DFT results

We ran r2SCAN with HSE06 band edges on Mg on In's site in SrLaInO4 in Pca21 (remark: further charges may be stable) and found that its (0/−1) charge transition level above the VBM is 0.95 eV and its (0/−1) charge transition level below the CBM is 3.35 eV.
When the (010) surface of B-type AlP3O9 in P21/c (ending in O over PO3, from the bulk band edges) is calculated with r2SCAN, the E_vac − E_CBM is 2.93 eV.
We ran r2SCAN on the (10-10) surface of LaMgPt in P-62m (ending in La over Pt) and found that its surface energy γ is 1.04 J m⁻².
We ran r2SCAN on a (110)-oriented surface of ZnTa2N4 in #227 (outermost layer a half-occupied layer of N, subsurface a half-occupied layer of Ta, a half-occupied layer of N and ZnTaN2) and found that its change in distance of the outermost N atoms from the slab midplane on relaxation is 0.01 Å.
We ran PBE0 on the Hf(Ge)–N(O) complex in alpha-quartz germanium dioxide in #152 (remark: the host may rearrange around Hf_Ge–N_O(+2); the host may rearrange around N_O(+2)) and found that its association energy ((Hf(Ge)-N(O))⁺² formed from Hf(Ge)⁰ + N(O)⁺², > 0 is attractive) is 0.77 eV.
We ran r2SCAN+rVV10 with HSE06 band edges on H(i) in cesium peroxide in #71 (in the growth that favours it most) (remark: further charges may be stable) and found that its defect formation energy of the +1 charge state for EF at the valence band edge is 1.63 eV, its defect formation energy of the 0 charge state for EF at the valence band edge is 0.94 eV and its defect formation energy of the -1 charge state for EF at the valence band edge is 2.02 eV.
We ran r2SCAN with HSE06 band edges on Sc on Ba's site in BaSc2Si3O10 in P21/m (in the growth that favours it most) and found that its formation energy with the Fermi level at midgap is 1.53 eV.
When a (010)-oriented surface of LaFeSi2 in #63 (outermost layer La, subsurface Si) is calculated with r2SCAN, the E_vac − EF is 2.44 eV.
When a neutral Ta vacancy in TaRu3 in P-6m2 (Ta-rich) is calculated with r2SCAN, the E_form is 1.55 eV.
When Al(Ti) in Ti3Sn7O20 in #65 (site 2a at 0 0 0) is calculated with HSE06 (remark: further charges may be stable), the (0/−1) charge transition level above the VBM is 0.56 eV and the (0/−1) charge transition level below the CBM is 3.14 eV.
When the (210) surface of Mg4MnTe4Se in I-4 (ending in Mg over Mg2MnTe4Se) is calculated with r2SCAN+rVV10, the change in distance of the outermost Mg atoms from the slab midplane on relaxation is -0.54 Å.
We ran r2SCAN+rVV10 with HSE06 band edges on I(Te) in LaYTe3 in #63 (site 4c at 0 0.91 0.25, in the growth that favours it most) and found that its defect formation energy of the +1 charge state for EF at the valence band edge is -0.53 eV and its defect formation energy of the 0 charge state for EF at the valence band edge is 0.02 eV.
We ran HSE06 on a (100)-oriented surface of Ni2Sc2O7 in #227 (outermost layer a half-occupied layer of Ni2Sc2, subsurface O, from the bulk band edges) and found that its ionization potential (IP) is 7.86 eV.
When V(O)⁰ in selenium dioxide in #135 (site 8g at 0.36 0.86 0.25, O-rich) is calculated with r2SCAN+rVV10, the E_form is 2.01 eV.
We ran r2SCAN on the (102) surface of BaNd2CoS5 in I4/mcm (ending in Nd over S, from the bulk band edges) (remark: 4f levels left out) and found that its E_vac − E_CBM is 3.82 eV.
When the (110) surface of AgInTeSe in I212121 (ending in AgInTe2 over AgInSe2, from the bulk band edges) is calculated with HSE06, the ionization potential (IP) is 5.69 eV.